* GaAs, As vacancy, charge +2, spin 1/2, about C3v symmetry, nucleus: Ga with 3 As at 2.40 Å, 4.5 Å from the atom with the most spin: PBEsol on HSE06 geometries (remark: this charge is never the stable one) net spin on the atom (in its Voronoi cell) 0.100 electrons
* B2H6 on TiN(111) with θ(O) = 1 ML in the next N lattice positions and θ(H) = 1/3 ML on top of the O, molecular adsorption, coverage 1.08 nm⁻²: rev-vdW-DF2 (remark: not checked against measurements; an idealized termination) adsorption energy (negative if bound) -0.36 eV
* amorphous Ir80N20, melt-quenched, atoms at rest: r2SCAN + Kubo-Greenwood on PBEsol geometries (remark: this method missed its lab check on glasses; some light atoms bonded to each other; a learned potential made the glass) residual resistivity 120 μΩ cm
* reaction SiH(SiH3)(OH)-SiH3 + HF (Si-Si cleavage, aqueous, Si cluster model), microsolvated by 3 extra waters, 1 mol/L etchant, associative route: ωB97M-V/C-PCM//B3LYP-D4 (remark: this method missed its lab check; in ωB97M-V/SMD it lies below a neighboring minimum, so is no barrier from that side) Gibbs energy of the first transition state relative to the separated reactants (Si-F forms and 2 H transfers, 25 °C) 65.3 kJ/mol
* NbAs [No. 109], freestanding [100]-oriented nanowire, 0.44 nm in diameter,, 3 atoms/cell, cell formula NbAs2: PBEsol on rescaled r2SCAN geometries (remark: this method missed its lab check on elements' work functions) work function 4.31 eV
* amorphous In-Ga-Zn oxide (In:Ga:Zn = 2:1:2), O atom (of a hydroxyl; neighbours Zn at 1.96 Å (which has 3 O), Ga at 1.96 Å (5 O), Zn at 2.24 Å (5 O); H at 1.004 Å; 1.0 Å from the defect) at interstitial H (charge -1; as a hydroxyl; nearest metals Ga at 2.4 Å, Zn at 2.4 Å, Zn at 2.6 Å, Zn at 2.7 Å and Zn at 2.9 Å): LAK ΔSCF on r2SCAN geometries (remark: a learned potential made the glass; metals trap two of the electrons, and in HSE06 such forms are almost never as stable as charge +1; includes a lasting rearrangement of the glass; without the cell's charged background, about 0.2 eV higher per unit of positive charge) core-level O 1s binding-energy shift (relative to its element's mean in the defect-free film) 0.77 eV
* bare Mo(110), bis(tert-butylimido)bis(dimethylamido)molybdenum adsorbed on a full inhibitor layer of ethanol (bound by EtOH → C2H5O* + ½ H2; 5.9 per nm²), less one molecule per cell,, 1.54 nm² cell: transition-state theory on r2SCAN+rVV10 (remark: not checked against measurements; the reference layer relaxed to a lower form; with estimated vibrations) log10 of the rate constant of molecular desorption in s⁻¹ (150 °C) 11.9
* the gas-phase dissociative electron attachment e⁻ + MoSCl4 → MoSCl3⁻ + Cl: B2GP-PLYP-D3(BJ)//ωB97X-D3(BJ) (remark: not checked against measurements) thermochemical threshold energy at 0 K -0.44 eV
* low-density amorphous structure of InGaZnO4 at 4.75 grams per cubic centimetre, Ga atom (bonded to 4 O; 3.95 Å from the defect) at interstitial H (charge -1; as a hydroxyl; nearest metals Zn at 2.5 Å, Zn at 2.5 Å, Zn at 3.2 Å, Ga at 3.6 Å and In at 3.6 Å): LAK on r2SCAN geometries (remark: such values missed their lab check; a learned potential made the glass; metals trap two of the electrons, and in HSE06 such forms are almost never as stable as charge +1) quadrupole coupling C_Q of ⁷¹Ga 28.8 MHz
* Ru (0001), bare, reaction HfCp(NMe2)3 → C11H22HfN3* + H* (by C-H scission; HfCp(NMe2)3 = (cyclopentadienyl)tris(dimethylamido)hafnium) at a full inhibitor layer of iodoethane (bound by EtI → C2H4* + I* + ½ H2; 2.5 per nm²), lateral cell area 1.57 nm², under 10 Pa of gas: transition-state theory on r2SCAN+rVV10 (remark: not checked against measurements; an unconfirmed saddle; with estimated vibrations) Arrhenius activation energy of the reaction from the adsorbed state (250 °C) 0.60 eV, log10 of the prefactor of the reaction from the adsorbed state in s⁻¹ (250 °C) 8.4, log10 of the rate constant of the reaction from the adsorbed state in s⁻¹ (250 °C) 2.6, log10 of the reaction probability per collision (250 °C) -8.6
* bare (100)-oriented copper surface, ordered monolayer of the phosphonic acid C4H11O3P (R-PO(OH)2 → RPO3H* + ½ H2, R = butyl), molecular coverage 4.51 nm⁻², 2 per periodic cell: optB88-vdW on rev-vdW-DF2 geometries (remark: this kind of calculation missed its lab check; such changes were mostly too negative; noisy by about 0.05 eV) change in work function on coating -0.91 eV
* one K atom on free-standing monolayer h-BN with a four-atom hole (one N and its three neighbours) whose 6 rim atoms are replaced by O: rev-vdW-DF2 on r2SCAN+rVV10 geometries (remark: not checked against measurements; leaving the opening costs more) barrier to pass through the sheet from where it lands 0.19 eV
* aqueous oxidation of the Si-H bond of Si(OSiH3)3-H (a cluster model of silicon's native oxide) by HO2⁻, stepwise oxidation mechanism, 3 additional explicit waters, etchant concentration 1 mol/L: PBE0-D3(BJ)/SMD//B3LYP-D4 (remark: this method missed its lab check) Gibbs energy of the reactant complex relative to the separated reactants (25 °C) 29.6 kJ/mol, Gibbs energy of the first transition state relative to the separated reactants (Si-O forms, 25 °C) 40.7 kJ/mol, Gibbs energy of the intermediate relative to the separated reactants (adduct, 25 °C) 6.6 kJ/mol, Gibbs energy of the second transition state relative to the separated reactants (H-O forms, Si-H breaks, O-O breaks and H transfer, 25 °C) 50.6 kJ/mol, Gibbs energy of the product complex relative to the separated reactants (25 °C) -455.4 kJ/mol
* fully H-covered 4H-SiC(0001) with one adatom on each top Si site, reaction Si-H* + SiMe3(NMe2) → Si-SiMe3* + HNMe2 (SiMe3(NMe2) = (dimethylamino)trimethylsilane), 0.98 nm² of surface per supercell: r2SCAN+rVV10 (remark: not checked against measurements; on the hexagonally stacked one of this polytype's two terraces) reaction energy (from the separated reactants to the adsorbed products) 0.53 eV, reaction energy (from the separated reactants to the separated products) 0.83 eV, desorption energy of the gaseous product 0.30 eV
* Si3Ge in the P-4m2 structure with 12.5% Sb occupancy of the Ge sublattice (1.5×10²¹ cm⁻³), ordered alloy phase, periodic dopants in the neutral charge state, undoped r2SCAN lattice vectors, spin-orbit effects omitted: TASK on r2SCAN geometries (remark: the same calculation in HSE06 missed its lab check) theoretical change in the band gap on doping (between the host-like band edges) -0.183 eV
* gaseous InMe(NCO), name: (isocyanato)(methyl)indium: r2SCAN-D4//ωB97X-D3(BJ) (remark: not checked against measurements) vertical ionization energy 7.93 eV, adiabatic ionization energy 7.06 eV, vertical electron affinity 1.64 eV, adiabatic electron affinity 2.09 eV, anion vertical detachment energy 2.33 eV
* O at an interstitial site in amorphous In-Zn oxide (In:Zn = 1:1 at. ratio), charge 0, as a peroxide ion, with O bonded to Zn at 2.08 Å, In at 2.18 Å, and O bonded to Zn at 1.96 Å, In at 2.19 Å, Zn at 2.36 Å: DFT-r2SCAN (remark: a learned potential made the glass) O-O bond length 1.472 Å, highest harmonic wavenumber of the defect's atoms, with the host held 894 cm-1, mean Bader charge of that O -0.71 e
* an isolated pair of neutral I and Bi atoms, lowest electronic state found, classical scattering by the repulsive part of the potential, Bi striking I at rest, by laboratory energy: scalar-relativistic r2SCAN (remark: not checked against measurements) nuclear stopping cross section (at 265 eV) 800 eV Å², nuclear stopping cross section (at 794 eV) 1550 eV Å², nuclear stopping cross section (at 2647 eV) 2980 eV Å², nuclear stopping cross section (at 7940 eV) 4960 eV Å²
* reaction Ta(N(CH3)2)3(NH3)* → Ta(HN(CH3)2)(N(CH3)2)2(NH2)* on N-terminated ε-TaN(10-11): r2SCAN+rVV10//rev-vdW-DF2 (remark: this method puts whole depositions too far uphill) reaction energy (each species adsorbed separately) -0.31 eV
* OH/GaN(0001) with NH2 and NH3 on the top-layer Ga atoms in a 3:1 ratio, coverage 0.95 per nm², reacted: OH2 (with H from the surface, unbound): HSE06-D3//r2SCAN+rVV10 (remark: not checked against measurements; the slab has an unscreened polarization field; other products may be lower) reactive adsorption energy from the gas (negative if exothermic) -0.98 eV
* the gas-phase dissociative ionization e⁻ + CH3CF=CH2 → CH2=CF⁺ + CH3 + 2 e⁻, parent molecule: 2-fluoropropene: B2GP-PLYP-D3(BJ)//ωB97X-D3(BJ) (remark: this method's mean absolute error is over its lab check's limit) thermochemical threshold energy at 0 K 13.25 eV
* adsorbed Si2H6 + adsorbed Cl → adsorbed SiH3SiH2 + adsorbed HCl on Si-terminated NiSi2(111): rev-vdW-DF2 (remark: this method missed its lab check) activation barrier from the separately adsorbed reactants 1.39 eV
* HfZrO4 [No. 65], Er on the Hf site, each chemical potential set to the energy per atom of the pure element: r2SCAN with HSE06 band edges (remark: the guest's 4f shell is frozen; not checked against measurements) formation energy with Fermi level in mid gap 0.98 eV, most stable charge with Fermi level in mid gap -1 e
* the gas-phase dissociation OsOF⁻ → OsF + O⁻: ωB97M-V//ωB97X-D3(BJ) (remark: not checked against measurements; includes a large, rough spin-orbit shift) dissociation energy at 0 K 7.03 eV
* SiO2 on Si0.5Ge0.5(001) strained to Si, Ge atom (bonded to 1 B at 2.07 Å, 2 Si at 2.43 to 2.44 Å and 1 Ge at 2.44 Å; bonded to the added B; 2.0 Å into the Si0.5Ge0.5 from the interface) at a Si dangling bond (backed by two Si and one Ge, a centre of the Pb family) with B in place of the Si (charge -1; spin moment 1 μB; 1.1 Å into the Si0.5Ge0.5 from the interface) in a stack: r2SCAN ΔSCF on HSE06 geometries (remark: atoms' shifts narrowly missed their lab check; one small model of the interface; the alloy is an ordered stand-in; the mean of any spin-split line) core-level Ge 2p binding-energy shift (relative to the same atom without the defect) -0.54 eV
* ZnO, As on the Zn site, charge state +3: DFT-r2SCAN Bader charge of O (mean over 4 atoms 1.7 Å from the defect's centre) -1.20 e, Bader charge of O (one atom 3.2 Å from the defect's centre) -1.27 e, Bader charge of Zn (mean over 3 atoms 3.3 Å from the defect's centre) 1.28 e, Bader charge of Zn (mean over 9 atoms 3.4 Å from the defect's centre) 1.28 e
* the reaction SiCl3N(CH3)2* → N(CH3)2* + SiCl3* on Si-terminated IrSi(011) (axes b < a < c): RPBE//rev-vdW-DF2 (remark: not checked against measurements) reaction energy (each species adsorbed separately) -1.11 eV
* non-crystalline SiBCN with 8 atom % H (represented by Si28B24N54C8H10), reaction Si-C + NH3 → Si-NH2 + H-C of one molecule with one Si-C bond, one representative site, d(Si–C) = 1.88 Å, attacked Si bound to 3 N + 1 C, leaving C to 1 B + 3 Si, ∠Si–C–X = 77°, 99°, 115°: r2SCAN+rVV10 (remark: barely checked against measurements; the glass is a bond-switching model; other bonds change too; this glass's gap and easiest reactions may be those of defects; probably about 0.2 eV too low, to judge by coupled cluster on molecules; the highest of 2 saddles; the H passes by way of another atom; includes the molecule's move from another atom, where it may react more easily; a higher saddle may lie on the way; the search may have missed a lower form) activation barrier (from the molecule's lowest state beside the bond) 3.82 eV
* amorphous phase of In-Ga-Zn-O with 2:2:1 cation stoichiometry, In atom (with a share of the trapped electrons; neighbours O at 2.15, 2.17, 2.19 and 2.30 Å; nearest metal In at 2.91 Å; 2.95 Å from the defect) at interstitial H (charge -1; as a hydroxyl; nearest metals Zn at 2.5 Å, Ga at 2.5 Å, In at 2.8 Å, Zn at 2.8 Å and In at 3.0 Å): DFT-r2SCAN (remark: such values missed their lab check, which had only other elements; a learned potential made the glass; metals trap two of the electrons, and in HSE06 such forms are almost never as stable as charge +1) quadrupole coupling C_Q of ¹¹⁵In 122 MHz, field-gradient asymmetry η 0.31
* Al3Sc [No. 221], one Ar atom captured by the Al monovacancy: r2SCAN+rVV10 on rescaled r2SCAN geometries (remark: not checked against measurements; the small cell strains the interstitial, raising its energy) log10 of the vacancies per host atom needed to trap half of the Ar (100 °C) -51.1, log10 of the vacancies per host atom needed to trap half of the Ar (400 °C) -28.2, log10 of the vacancies per host atom needed to trap half of the Ar (800 °C) -17.6
* unsupported 6-cation-layer (100) slab cleaved from ferroelectric o-ZrO2 (Pca21), P ∥ c, 4 H2O(ads) per face, 26 Å² cell: r2SCAN+rVV10 (remark: not checked against measurements; some molecules are loosely bound and turn easily; sensitive to the arrangement of H; the k-mesh can miss a band edge) ionisation energy (face with the higher vacuum level) 7.37 eV, ionisation energy (face with the lower vacuum level) 5.81 eV, electron affinity (face with the higher vacuum level) 2.84 eV, electron affinity (face with the lower vacuum level) 1.28 eV, theoretical band gap (counting any surface states) 4.5 eV
* aqueous [Mn(NH3)(OH)(H2O)4]²⁺, octahedral, quintet: B3LYP-D4/C-PCM with no outer waters highest harmonic wavenumber 3822 cm-1